Simulation summary

Formula & Symmetry & Case & Method & Remark & Result \\
\hline
Co4Se3S5 & R3 & - & SCAN & doubtful: it includes the strain energy of another functional's geometry & E_form -0.3 eV per atom \\
Y3Ag4InS8 & C2/m & Co substituting for Ag (site 1 of 3), 1 in 8 & r²SCAN0 & - & calculated energy gap between occupied and unoccupied states 2.127 eV; largest on-site spin moment 1.989 μB \\
VCr & Imma & (001) surface, 8.3 Å film & r2SCAN meta-GGA & - & surface energy per unit area 3.1 J m⁻² \\
FePtCuNi2 & Pm & - & MACE-MPA-0 (machine-learned potential) & - & E_form 0.0 eV per atom \\
Ni₄PdCo(11-20) surface & P3m1, No. 156 & 3.8 Å thick layer & DFT (PBEsol) & - & net spin moment 0.9 μB/atom \\
CrSCl (chromium thiochloride) & P3m1, No. 156 & two-dimensional crystal, 2 layers thick & HSE06 hybrid DFT & - & calculated band gap E_g 2.4 eV \\
SnGe₂STe₂ & P3m1, No. 156 & - & HSE12s & - & calculated width of the largest electronic gap close to E_F 0.727 eV; calculated energy gap between occupied and unoccupied states 0.727 eV \\
In₃Ag₃Mg(10-11) surface & R-3, No. 148 & 12.7 Å thick layer & DFT (PBEsol) & - & E_vac − E_F 4.1 eV \\